We ran r2SCAN+rVV10 on a shorted metal-ferroelectric-metal structure of Pca2_1 Hf0.5Zr0.5O2(001) with Au(111) as top and bottom electrodes (8 cation planes thick, ordered alloy, fcc Au strained to fit the film, abrupt single-domain model, polarization counted from cubic fluorite, polarized from bottom to top, with one O moved from the film's outermost layer into the electrode at the bottom interface, one per 79 Å², neutral cell, planes counted from the interface that the polarization points away from) (remark: not checked against measurements; an electrode reconstructed) and found that its defect-induced band shift relative to the Fermi level in cation plane 1 is -0.77 eV, its defect-induced band shift relative to the Fermi level in cation plane 2 is -0.82 eV, its defect-induced band shift relative to the Fermi level in cation plane 3 is -0.65 eV, its defect-induced band shift relative to the Fermi level in cation plane 4 is -0.47 eV, its defect-induced band shift relative to the Fermi level in cation plane 5 is -0.29 eV and its defect-induced band shift relative to the Fermi level in cation plane 6 is -0.14 eV.
When a short-circuited Al(111)/wurtzite AlN(0001)/Al(111) capacitor (8 cation planes thick, fcc Al strained to fit the film, abrupt single-domain model, polarized from bottom to top, with one N vacancy in the outermost layer at the top interface, one per 58 Å², neutral cell, planes counted from the interface that the polarization points away from) is calculated with r2SCAN+rVV10 (remark: not checked against measurements; an electrode reconstructed), the defect-induced band shift relative to the Fermi level in cation plane 1 is -0.02 eV, the defect-induced band shift relative to the Fermi level in cation plane 2 is -0.04 eV, the defect-induced band shift relative to the Fermi level in cation plane 3 is -0.04 eV, the defect-induced band shift relative to the Fermi level in cation plane 4 is -0.06 eV, the defect-induced band shift relative to the Fermi level in cation plane 5 is -0.08 eV and the defect-induced band shift relative to the Fermi level in cation plane 6 is -0.11 eV.
When a short-circuited Pt(111)/wurtzite Al0.67Sc0.33N(0001)/Pt(111) capacitor (8 cation planes thick, ordered alloy with zigzag chains of the rarer cation, fcc Pt strained to fit the film, abrupt single-domain model, polarized from bottom to top, with one added H atom in the layer of cation plane 5 from the bottom, one per 55 Å², neutral cell, planes counted from the interface that the polarization points away from) is calculated with r2SCAN+rVV10 (remark: not checked against measurements), the defect-induced band shift relative to the Fermi level in cation plane 1 is -0.17 eV, the defect-induced band shift relative to the Fermi level in cation plane 2 is -0.37 eV, the defect-induced band shift relative to the Fermi level in cation plane 3 is -0.54 eV, the defect-induced band shift relative to the Fermi level in cation plane 4 is -0.66 eV, the defect-induced band shift relative to the Fermi level in cation plane 5 is -0.95 eV and the defect-induced band shift relative to the Fermi level in cation plane 6 is -0.62 eV.
When a wurtzite-structured Al0.67Sc0.33N(0001) thin film with ruthenium (0001) top and bottom electrodes shorted together (8 cation planes thick, ordered alloy with zigzag chains of the rarer cation, hcp Ru strained to fit the film, abrupt single-domain model, polarized from bottom to top, with one N moved from the film's outermost layer into the electrode at the bottom interface, one per 83 Å², neutral cell, planes counted from the interface that the polarization points away from) is calculated with r2SCAN+rVV10 (remark: not checked against measurements), the defect-induced band shift relative to the Fermi level in cation plane 1 is -0.10 eV, the defect-induced band shift relative to the Fermi level in cation plane 2 is 0.01 eV, the defect-induced band shift relative to the Fermi level in cation plane 3 is 0.05 eV, the defect-induced band shift relative to the Fermi level in cation plane 4 is 0.04 eV, the defect-induced band shift relative to the Fermi level in cation plane 5 is 0.02 eV and the defect-induced band shift relative to the Fermi level in cation plane 6 is 0.01 eV.